| formula | symmetry | system | theory | result |
|---|---|---|---|---|
| AmPd2Au3 | P6/mmm | - | DFT-r2SCAN | number of electrons in occupied 5d states per Au atom 9.7; barycentre of the filled part of the Au 5d band referenced to the Fermi energy -4.49 eV |
| orthorhombic Pd4SbTe | Cmc21 | - | DFT-r2SCAN | EFG tensor eigenvalue Vzz for Sb 14.6 ×10²¹ V/m²; asymmetry parameter of the electric field gradient at Sb 0.14; magnitude of the Sb quadrupole coupling constant 192 MHz; highest Sb NQR frequency 57.3 MHz; EFG tensor eigenvalue Vzz for Te -12.4 ×10²¹ V/m²; asymmetry parameter of the electric field gradient at Te 0.74 |
| PbFe2V2O8F2 | C2/m | - | DFT-HSE06 | calculated band-gap energy 3.13 eV |
| triclinic BaCdP2O7 | P-1 | - | r²SCAN shifted to the HSE06 gap | index of refraction at 589 nm almost perpendicular to the ab-plane 1.70; index of refraction at 37° to the b-axis for a wavelength of 589 nm 1.70; refractive index at 589 nm in a direction 40° from the a axis 1.71 |
| Tl2Hg3F8 | C2/m | - | r²SCAN shifted to the HSE06 gap | RI at 589 nm (along c) 1.82; real part of the refractive index for E ∥ b at 589 nm 1.83; refractive index along a* (λ = 589 nm) 1.85 |
| monoclinic Ba4GeSb | C2/c | recoil-free γ-ray resonance absorption by antimony-121 | DFT-r2SCAN | Sb isomer shift relative to InSb 0.97 mm/s; Sb quadrupole coupling constant -2.70 mm/s; EFG tensor eigenvalue Vzz for Sb 6.17 ×10²¹ V/m²; asymmetry parameter of the electric field gradient at Sb 0.58 |
| trigonal K3Ca2SnCl9 | P-3m1 | - | r²SCAN+rVV10 | heat of formation -2.22 eV per atom |
| VFe2Zn | Fm-3m | - | DFT-r2SCAN | free-carrier plasma frequency 4.01 eV; Fermi velocity vF (rms) 2.44 ×10⁵ m/s; ρ0λ product 9.34 ×10⁻¹⁶ Ω m²; charge-current spin polarization Pj 48 % |
| PaRuPt2 | P4/mmm | - | DFT-r2SCAN | electronic density of states N(EF) with SO coupling 0.83 per eV per atom |
| tetragonal Ti4RuRh3 | P4/mmm | - | DFT-r2SCAN | imaginary part of the interband dielectric function at 3 eV 24; imaginary part of the interband dielectric function at 5 eV 13 |
| orthorhombic WTe2I | Pmmn | - | r²SCAN+rVV10 | heat of formation -0.07 eV per atom |
| monoclinic Zr4AsTe5 | C2/m | - | r²SCAN+rVV10 | Re εr at 633 nm wavelength -0.46; imaginary dielectric function ε2(633 nm) 14 |